K₂Ca₂BiAs (potassium calcium bismuth arsenide) (P4mm) was studied in rMS-RPBEl, where its formation energy from the elements equals -0.75 eV/atom.
Within PET-MAD-S 1.6 (machine-learned potential), GaB₄N₃P₂ (Imm2) is found to have a formation energy from the elements of -0.25 eV/atom.
K₂PtS₂ (potassium platinum sulfide) (Immm) was studied in r2SCAN, where its formation energy from the elements equals -1.14 eV/atom.
RhAg₂ intermetallic (I4/mmm) was studied in vdW-DF2, where its formation energy from the elements equals 0.18 eV/atom.
Within r²SCAN+D3(BJ), SrCa intermetallic (R-3m) is found to have a formation energy from the elements of 0.03 eV/atom.
Within BLYP, Na₃Cd₂Cl₇ (sodium cadmium chloride) (I4/mmm) (remark: doubtful: it includes the strain energy of another functional's geometry) is found to have a formation energy from the elements of -1.37 eV/atom.
Within PBEsol, AgAu3Al (Cm) is found to have a formation energy from the elements of -0.21 eV/atom.
Within PBEsol, ScZrNi₂ intermetallic (Amm2) is found to have a formation energy from the elements of -0.48 eV/atom.